Calculated properties

Q: What does r2SCAN+DMFT at 600 K with no U on the anions give for VO in Cmcm (double counting: following, bands: r2scan, kelvin: 600, wavelength: 633)?
A: The 633 nm optical reflectivity within DMFT is 26 %, the optical absorption coefficient α at λ = 633 nm (DMFT) is 16.6 per μm, the E(α = 5 μm⁻¹) in DMFT (insulator) is 1.0 eV and the DMFT-calculated solar absorptivity at a film thickness of 200 nm is 80 %.

Q: What does r2SCAN+DMFT at 600 K with no U on the anions give for YNiO3 in P21/c (double counting: following, bands: r2scan, kelvin: 600, wavelength: 633)?
A: The 633 nm optical reflectivity within DMFT is 25 %, the optical absorption coefficient α at λ = 633 nm (DMFT) is 22.1 per μm, the E(α = 5 μm⁻¹) in DMFT (insulator) is 0.6 eV and the DMFT-calculated solar absorptivity at a film thickness of 200 nm is 96 %.

Q: What does r2SCAN+DMFT at 600 K with no U on the anions give for NiPdO$_3$ in R3c (remark: as a metal, which may be false)?
A: The 633 nm optical reflectivity within DMFT is 37 %.

Q: What does r2SCAN+DMFT at 600 K with no U on the anions give for Cu$_3$CrS$_3$ in R-3 (double counting: following, bands: r2scan, kelvin: 600, wavelength: 633)?
A: The 633 nm optical reflectivity within DMFT is 41 %, the optical absorption coefficient α at λ = 633 nm (DMFT) is 40.0 per μm, the E(α = 5 μm⁻¹) in DMFT (insulator) is 1.0 eV and the solar absorptance α$_s$ of the 200 nm insulating film (DMFT) is 86 %.

Q: What does r2SCAN+DMFT at 600 K with no U on the anions give for TaMoO$_4$ in I4$_1$md (double counting: following, bands: r2scan, kelvin: 600, wavelength: 633)?
A: The 633 nm optical reflectivity within DMFT is 25 %, the optical absorption coefficient α at λ = 633 nm (DMFT) is 15.1 per μm, the E(α = 5 μm⁻¹) in DMFT (insulator) is 1.3 eV and the DMFT-calculated solar absorptivity at a film thickness of 200 nm is 67 %.

Task: estimate the r2SCAN+DMFT at 600 K with no U on the anions result for NbVO$_4$ in P-42$_1$m (double counting: following, bands: r2scan, kelvin: 600, wavelength: 633).
Answer: 633 nm optical reflectivity within DMFT 20 % and optical absorption coefficient α at λ = 633 nm (DMFT) 7.4 per μm

Q: What does PBEsol+DMFT at 600 K with no U on the anions and a fixed double counting give for FeCrRhO4 in Imma (double counting: fixed, bands: pbesol, kelvin: 600, wavelength: 633)?
A: The 633 nm optical reflectivity within DMFT is 28 %, the optical absorption coefficient α at λ = 633 nm (DMFT) is 13.2 per μm, the E(α = 5 μm⁻¹) in DMFT (insulator) is 1.4 eV and the solar absorptance α$_s$ of the 200 nm insulating film (DMFT) is 64 %.

Task: estimate the r2SCAN+DMFT at 600 K with no U on the anions result for TiTaO$_4$ in Pc (double counting: following, bands: r2scan, kelvin: 600, wavelength: 633).
Answer: 633 nm optical reflectivity within DMFT 15 %, optical absorption coefficient α at λ = 633 nm (DMFT) 7.3 per μm, E(α = 5 μm⁻¹) in DMFT (insulator) 0.8 eV and solar absorptance α$_s$ of the 200 nm insulating film (DMFT) 71 %